Simulation summary

With DFT (r2SCAN), we obtain for a Zn atom (bonded to 4 O and 1 H; to 4 O without the defect; 2.00 Å from the defect) at interstitial H (charge -1; as H on metal; nearest metals In at 1.9 Å, Zn at 2.0 Å, In at 2.2 Å, In at 3.2 Å and In at 3.2 Å) in In-Zn-O in the amorphous phase (In:Zn at. ratio 1:2) (remark: such values missed their lab check; a learned potential made the glass; usually not the lowest form at this charge) a ⁶⁷Zn NQCC (C_Q) of -19.1 MHz and a quadrupolar asymmetry parameter ηQ of 0.81.

Calculations on a Zn atom (neighbours O at 1.93, 2.08 and 2.09 Å; H at 1.63 and 2.19 Å; nearest metal Zn at 2.72 Å; 1.63 Å from the defect) at an O vacancy holding two H (charge 0; as two H on metals; the missing O was bonded to 4 Zn; nearest metals Zn at 2.0 Å, Zn at 2.1 Å, Zn at 2.4 Å, Zn at 2.8 Å and Zn at 2.9 Å) in amorphous Ga-Zn oxide (Ga:Zn = 1:5) with HSE06 on r2SCAN geometries (remark: such values missed their lab check; a learned potential made the glass; includes a lasting rearrangement of the glass) yield a ⁶⁷Zn NQCC (C_Q) of -23.0 MHz and a quadrupolar asymmetry parameter ηQ of 0.75.

Calculations on a Zn atom (bonded to 4 O; 3.18 Å from the defect) at an O vacancy holding one H (charge -1; as H on metal; the missing O was bonded to 1 Ga and 2 Zn; nearest metals Zn at 1.3 Å, Zn at 2.0 Å, Ga at 2.7 Å, Ga at 3.2 Å and Ga at 3.4 Å) in Ga-Zn-O in the amorphous phase (Ga:Zn at. ratio 1:2) with DFT (r2SCAN) (remark: such values missed their lab check; a learned potential made the glass; metals trap two of the electrons, and in HSE06 such forms are almost never as stable as charge +1; the sign means little, as η is near 1) yield a ⁶⁷Zn NQCC (C_Q) of -12.8 MHz and a quadrupolar asymmetry parameter ηQ of 0.93.

Calculations on a Zn atom (bonded to 4 O and 1 H; to 4 O without the defect; 1.79 Å from the defect) at an O vacancy with one H 2.4 Å away (charge -1; as H on metal; the missing O was bonded to 1 In and 3 Zn; the metals nearest to the vacant site are In at 1.7 Å, Zn at 1.8 Å, Zn at 2.0 Å, Zn at 2.3 Å and In at 3.3 Å) in In-Zn-O in the amorphous phase (In:Zn at. ratio 1:3) with HSE06 on r2SCAN geometries (remark: such values missed their lab check; a learned potential made the glass; it may ionize in a larger cell; metals trap two of the electrons, and in HSE06 such forms are almost never as stable as charge +1) yield a ⁶⁷Zn NQCC (C_Q) of 30.5 MHz.